Simulation summary

When thermal ALD of NiAl on Al-terminated NiAl(100) from Ni(iPr-dad)2, then Al(CH3CH(CH2)CH3)3 (doses: 10 Pa for 2 s then 100 Pa for 10 s, with 5 s purges, iPr-dad: 1,4-diisopropyl-1,4-diazabutadiene) is calculated with a mean-field microkinetic model on r2SCAN+rVV10//rev-vdW-DF2 (worse than guessing on published processes) (remark: this model missed its lab check; the model has no sink for the precursor's carbon, so any that stays limits growth; the cycles deposit an excess of the co-reactant's metal, with solid AlN favoured; the co-reactant alone keeps depositing its own metal; not yet steady), the net growth per cycle (GPC) of Al at 300 °C is 66 atoms/nm², the net growth per cycle (GPC) of Ni at 300 °C is 0.00 atoms/nm², the net growth per cycle (GPC) of Al at 400 °C is 24000 atoms/nm² and the net growth per cycle (GPC) of Ni at 400 °C is 0.00 atoms/nm². We ran a mean-field microkinetic model on optB88-vdW//rev-vdW-DF2 (worse than guessing on published processes) on thermal atomic layer deposition of ZrAl3 on the Al-terminated (110) surface of D0₂₃ ZrAl3 using sequential ZrF4, Al(CH3)3 and H2 pulses (doses: 10 Pa for 2 s then 100 Pa for 10 s then 100 Pa for 10 s, with 5 s purges) (remark: this model missed its lab check; saturation is unsure, as dense layers rebuild the surface; no growth of ZrAl3, with solid ZrC favoured; that may be false, as this functional puts deposition too far uphill) and found that its net growth per cycle (GPC) of Al at 200 °C is -0.0079 atoms/nm² and its net growth per cycle (GPC) of Zr at 200 °C is 0.00 atoms/nm².